First-principles data

* PtSi (platinum silicide), (110)-oriented film, thickness of about 8 Å, with substitution of the outermost Si by Ge: GGA-PBEsol mean density of states in a window of roughly ±0.2 eV centred on E_F 0.458 states/eV per atom
* monoclinic TaPt2S3Se3 [Cm, monoclinic], nanosheet, 1-layer slab: HISS mean density of states in a window of roughly ±0.2 eV centred on E_F 0.283 states/eV per atom
* monoclinic AuAsTe(100) slab [C2/m, monoclinic], 5.9 Å thick layer: MS0 (remark: doubtful) mean density of states in a window of roughly ±0.2 eV centred on E_F 0.401 states/eV per atom
* tetragonal Ti2NbGe2(100) slab [P4/mbm, tetragonal], 10.2 Å thick layer: HSE mean density of states in a window of roughly ±0.2 eV centred on E_F 0.559 states/eV per atom